DFT results

| Formula | Case | Functional | Magnetization integrated over the atomic spheres of the Ga at 119.77 fs [Bohr magnetons] | Magnetization integrated over the atomic spheres of the Ga at 145.83 fs [Bohr magnetons] | Magnetization integrated over the atomic spheres of the Ga at 173.98 fs [Bohr magnetons] | Magnetization integrated over the atomic spheres of the Ga at 207.86 fs [Bohr magnetons] |
|---|---|---|---|---|---|---|
| bare In0.5Ga0.5As(110) | recoil ejection of Ga from the surface, kick 25° from the outward normal at a random open azimuth to the Ga atom, which has 3 Ga-As bonds to the surface and lies 0.84 Å below the highest atom, 1.46 nm² cell at 0 K, one trajectory after a recoil of 7.027 eV | r2SCAN molecular dynamics | 0.00 | 0.00 | 0.11 | 0.14 |